Simulation summary

1. LaTiOsO$_6$ (No. 35): DFT (r2SCAN) magnetic moment 0.00 μ_B/atom
2. Ga$_2$Al$_2$SeS$_3$ (No. 156): r²SCAN+rVV10 D$_{calc}$ 3.42 g/cm³, decomposition energy ΔE$_d$ (compound minus competing phases) 86 meV/atom, E$_{coh}$ per atom 4.06 eV per atom